{"compound": "Hf₂ZrTaSi₂", "space_group": "#42", "method": "r2SCAN meta-GGA", "cell volume per atom [Å^3/atom]": 18.0}
{"compound": "AlTe", "space_group": "#225", "method": "GGA-PBEsol", "cell volume per atom [Å^3/atom]": 24.3}
{"compound": "Cu2CdSnSe3S", "space_group": "Cm", "method": "mTASK", "calculated E_gap [eV]": 0.47}
{"compound": "Na2PbGeCl6", "space_group": "R3", "method": "DFT-LDA", "calculated Eg^dir [eV]": 3.092}